First-principles data

Crystal; System; Theory; Remark; Result
amorphous mixed oxide of indium, gallium and zinc in the atomic proportions 5:1:3; O atom (bonded to 2 In and 2 Zn at 2.03 to 2.32 Å), sample 5, generated by quenching, no defect introduced; r²SCAN with semicore states; "such values missed their lab check; a learned potential made the glass"; quadrupole coupling C_Q of ¹⁷O 4.33 MHz
amorphous mixed oxide of indium, gallium and zinc in the atomic proportions 2:1:1; "In atom (bonded to 5 O; 2.64 Å from the defect) at an O vacancy with one H 3.7 Å away (charge -1; as H on metal; the missing O was bonded to 1 In, 1 Ga and 1 Zn; the metals nearest to the vacant site are In at 2.2 Å, In at 2.6 Å, Ga at 3.3 Å, Zn at 3.6 Å and Ga at 3.8 Å)"; HSE06 on r²SCAN geometries; "such values missed their lab check, which had only other elements; a learned potential made the glass; it may ionize in a larger cell; metals trap two of the electrons, and in HSE06 such forms are almost never as stable as charge +1; includes a lasting rearrangement of the glass"; quadrupole coupling C_Q of ¹¹⁵In -261 MHz
Ni substituting for Al at the Σ3 (111)[1-10] symmetric tilt grain boundary in CsCl-type RuAl; 3.24 solute atoms per nm²; r2SCAN; -; "shortest Ni-Ru distance 2.47 Å; shortest Ni-Al distance 3.00 Å; Bader charge of the Ni solute 0.04 e; expansion normal to the boundary, relative to the clean one -0.06 Å; magnetic moment of the Ni solute 0.17 μB"
tetragonal (P42/nmc) Hf0.5Zr0.5O2 with uncompensated O vacancies on 3.12% of the O sites; film constrained in plane to the (111) net of the polar phase, biaxially strained by 0%, own lowest-energy orientation, alloy modeled by one Hf16Zr16O62 SQS; PBEsol; the same calculation in r2SCAN+rVV10 missed its lab check; energy relative to the polar Pca21 film 43.5 meV per formula unit